Simulation summary

We ran r²SCAN on YCuGe [P63/mmc] (element: H) and found that its calculated band gap once filled with H is 0.00 eV. When LuMgIn [P-62m] (element: H) is calculated with r²SCAN, the calculated band gap once filled with H is 0.00 eV. We ran r2SCAN+U on MnNbO4 [P-1] (element: H) and found that its calculated band gap once filled with H is 0.63 eV. When YNi4Si [Cmmm] (element: H) is calculated with r²SCAN, the calculated band gap once filled with H is 0.00 eV.